Relaxed structures from a DFT study of the reaction Ir(CH2CHCH2)3* → Ir(CH2CHCH2)2* + CH2CHCH2* on Ir(111) precovered with 3.7 NH per nm²

They can include metastable forms and reference structures, such as a clean host or a free molecule. Learned potentials proposed many of the starting structures, and made any amorphous part.

A slab (H6Ir150N6), relaxed in rev-vdW-DF2 with the first 100 atoms held:
162
Lattice="13.643 0 0 -6.8215 11.8152 0 0 0 32.5" pbc="T T F"
Ir 1.364 0.788 6
Ir 4.093 0.788 6
Ir 6.821 0.788 6
Ir 9.55 0.788 6
Ir 12.279 0.788 6
Ir 0 3.151 6
Ir 2.729 3.151 6
Ir 5.457 3.151 6
Ir 8.186 3.151 6
Ir 10.914 3.151 6
Ir -1.364 5.514 6
Ir 1.364 5.514 6
Ir 4.093 5.514 6
Ir 6.822 5.514 6
Ir 9.55 5.514 6
Ir -2.729 7.877 6
Ir 0 7.877 6
Ir 2.729 7.877 6
Ir 5.457 7.877 6
Ir 8.186 7.877 6
Ir -4.093 10.24 6
Ir -1.364 10.24 6
Ir 1.364 10.24 6
Ir 4.093 10.24 6
Ir 6.822 10.24 6
Ir 0 0 8.228
Ir 2.729 0 8.228
Ir 5.457 0 8.228
Ir 8.186 0 8.228
Ir 10.914 0 8.228
Ir -1.364 2.363 8.228
Ir 1.364 2.363 8.228
Ir 4.093 2.363 8.228
Ir 6.822 2.363 8.228
Ir 9.55 2.363 8.228
Ir -2.729 4.726 8.228
Ir 0 4.726 8.228
Ir 2.729 4.726 8.228
Ir 5.457 4.726 8.228
Ir 8.186 4.726 8.228
Ir -4.093 7.089 8.228
Ir -1.364 7.089 8.228
Ir 1.364 7.089 8.228
Ir 4.093 7.089 8.228
Ir 6.821 7.089 8.228
Ir -5.457 9.452 8.228
Ir -2.729 9.452 8.228
Ir 0 9.452 8.228
Ir 2.729 9.452 8.228
Ir 5.457 9.452 8.228
Ir 0 1.575 10.456
Ir 2.729 1.575 10.456
Ir 5.457 1.575 10.456
Ir 8.186 1.575 10.456
Ir 10.914 1.575 10.456
Ir -1.364 3.938 10.456
Ir 1.364 3.938 10.456
Ir 4.093 3.938 10.456
Ir 6.822 3.938 10.456
Ir 9.55 3.938 10.456
Ir -2.729 6.301 10.456
Ir 0 6.301 10.456
Ir 2.729 6.301 10.456
Ir 5.457 6.301 10.456
Ir 8.186 6.301 10.456
Ir -4.093 8.665 10.456
Ir -1.364 8.665 10.456
Ir 1.364 8.665 10.456
Ir 4.093 8.665 10.456
Ir 6.821 8.665 10.456
Ir -5.457 11.027 10.456
Ir -2.729 11.027 10.456
Ir 0 11.027 10.456
Ir 2.729 11.027 10.456
Ir 5.457 11.027 10.456
Ir 1.364 0.788 12.684
Ir 4.093 0.788 12.684
Ir 6.821 0.788 12.684
Ir 9.55 0.788 12.684
Ir 12.279 0.788 12.684
Ir 0 3.151 12.684
Ir 2.729 3.151 12.684
Ir 5.457 3.151 12.684
Ir 8.186 3.151 12.684
Ir 10.914 3.151 12.684
Ir -1.364 5.514 12.684
Ir 1.364 5.514 12.684
Ir 4.093 5.514 12.684
Ir 6.822 5.514 12.684
Ir 9.55 5.514 12.684
Ir -2.729 7.877 12.684
Ir 0 7.877 12.684
Ir 2.729 7.877 12.684
Ir 5.457 7.877 12.684
Ir 8.186 7.877 12.684
Ir -4.093 10.24 12.684
Ir -1.364 10.24 12.684
Ir 1.364 10.24 12.684
Ir 4.093 10.24 12.684
Ir 6.822 10.24 12.684
Ir -0.002 0.002 14.864
Ir 2.728 0.001 14.913
Ir 5.455 0.001 14.863
Ir 8.181 0.001 14.906
Ir 10.918 0 14.906
Ir 1.353 2.362 14.91
Ir 4.107 2.366 14.91
Ir 6.821 2.356 14.926
Ir 9.549 2.364 14.88
Ir 12.282 2.355 14.926
Ir -2.724 4.727 14.918
Ir -0.001 4.725 14.861
Ir 2.728 4.73 14.912
Ir 5.458 4.725 14.864
Ir 8.181 4.729 14.918
Ir -4.093 7.088 14.863
Ir -1.37 7.081 14.902
Ir 1.361 7.085 14.903
Ir 4.096 7.087 14.899
Ir 6.828 7.076 14.904
Ir -5.454 9.454 14.911
Ir -2.73 9.452 14.91
Ir -0.003 9.46 14.892
Ir 2.729 9.459 14.897
Ir 5.463 9.46 14.893
Ir -0.014 1.562 17.128
Ir 2.727 1.618 17.074
Ir 5.469 1.561 17.127
Ir -1.402 3.916 17.146
Ir 9.55 3.951 17.075
Ir -2.719 6.303 17.149
Ir 2.731 6.343 17.067
Ir 8.182 6.308 17.143
Ir -1.317 8.641 17.063
Ir 6.779 8.645 17.063
Ir 1.362 8.679 17.075
Ir 4.091 8.673 17.071
Ir 8.181 1.604 17.166
Ir 10.915 1.604 17.163
Ir 1.416 3.913 17.172
Ir 4.051 3.92 17.158
Ir 6.87 3.909 17.16
Ir -0.002 6.356 17.158
Ir 5.451 6.359 17.159
Ir -4.095 8.716 17.179
Ir -5.404 10.998 17.18
Ir -2.777 11.001 17.181
Ir 0.01 10.982 17.165
Ir 2.73 10.998 17.165
Ir 5.45 10.987 17.159
N 0.007 4.729 18.35
N 5.46 4.731 18.348
N 9.547 0.787 18.403
N -4.09 7.108 18.388
N -6.807 11.793 18.38
N -1.372 11.794 18.383
H 9.549 0.766 19.427
H 0.007 4.735 19.374
H 5.46 4.736 19.372
H -4.09 7.106 19.413
H -6.808 11.797 19.404
H -1.37 11.8 19.407
